First-principles data

gas-phase reaction HfCl3(OEt) → HfHCl3 + MeCHO by PBE0-D3(BJ) → transition-state imaginary wavenumber (magnitude) 102 1/cm, RTS(C-H) for bond breaking 2.306 Å, RTS(Hf-O) for bond breaking 2.233 Å, internuclear distance of the partially formed Hf-H bond in the activated complex 1.857 Å
a-HfO2 slab with 6.7 surface OH per nm², inhibitor layer of 1,3-dimethylimidazol-2-ylidene (bound by IMe + H* → C5H9N2*), 1.19 nm² periodic slab model by ωB97M-V//r2SCAN+rVV10 (remark: r2SCAN+rVV10 missed its lab check on layers' densities and losses; one more molecule would fit; one patch of a glass that a learned potential made) → saturation density of molecules, until sites are exhausted or further molecules bind over 0.5 eV more weakly than the first 0.8 molecules per nm²